## CHCHCC on the (100) surface of rhodium
r²SCAN+rVV10//rev-vdW-DF2 results
remark: the same calculation in rev-vdW-DF2 missed its lab check
E_f (vs. CH4(g), H2(g)): 4.19 eV

## CH3C(CH2)NCCHN adsorbed on the Co/Si termination of CoSi2(110)
r²SCAN+rVV10//rev-vdW-DF2 results
remark: the same calculation in rev-vdW-DF2 missed its lab check
formation energy E_f with respect to gaseous CH4, NH3 and H2: 6.00 eV

## Ir(C2H4)(acac) adsorbate on Ir(100), acac: acetylacetonate
optB88-vdW//rev-vdW-DF2 results
remark: the same calculation in rev-vdW-DF2 missed its lab check
formation energy referenced to solid Ir and gas-phase CH4, H2O and H2: 4.88 eV

## Ru(CH3NC(CH3)NCH2)(Me-amd)(CO)2 adsorbed on Ru(0001) precovered with 12.6 Si per nm², 1.59 nm² cell, Me-amd: N,N'-dimethylacetamidinate
RPBE//rev-vdW-DF2 results
remark: the same calculation in rev-vdW-DF2 missed its lab check on clean surfaces; the surface itself rearranges; the layer rearranges into a higher form than its reference, and a lower one may exist; an adsorbed state may be short-lived; the layer has a lower arrangement that the search missed; the search may have missed a lower arrangement of the layer
E_form (ref. Ru(s), CH4(g), NH3(g), H2O(g), H2(g)): 15.64 eV